Task: estimate the r2SCAN+rVV10 result for C15H13Cl3LuN3O in P-1.
Answer: electron occupation of the 4f subshell per lutetium atom 14, centre of gravity of the occupied Lu 4f states with respect to the top of the valence band -2.45 eV, electron occupation of the 2p subshell per carbon atom 2.8, centre of gravity of the occupied C 2p states with respect to the top of the valence band -4.85 eV, electron occupation of the 2p subshell per oxygen atom 5.0 and centre of gravity of the occupied O 2p states with respect to the top of the valence band -4.68 eV

Task: estimate the r2SCAN meta-GGA result for Ca3La2Pd4 in P2_1/c.
Answer: electron occupation of the 5d subshell per lanthanum atom 2.2, occupied La 5d band centre relative to EF -2.09 eV, electron occupation of the 4f subshell per lanthanum atom 0.2, occupied La 4f band centre relative to EF -2.18 eV, electron occupation of the 4d subshell per palladium atom 9.5 and occupied Pd 4d band centre relative to EF -3.17 eV

Q: What does r2SCAN meta-GGA give for Sr3Mg2Zn in P4/mmm?
A: The electron occupation of the 3d subshell per zinc atom is 10 and the occupied Zn 3d band centre relative to EF is -7.12 eV.

Q: What does r2SCAN meta-GGA give for Cs3O(NO2) in I4cm?
A: The electron occupation of the 5p subshell per cesium atom is 5.9, the centre of gravity of the occupied Cs 5p states with respect to the top of the valence band is -9.29 eV, the electron occupation of the 2p subshell per nitrogen atom is 2.5, the centre of gravity of the occupied N 2p states with respect to the top of the valence band is -8.75 eV, the electron occupation of the 2p subshell per oxygen atom is 4.6 and the centre of gravity of the occupied O 2p states with respect to the top of the valence band is -3.90 eV.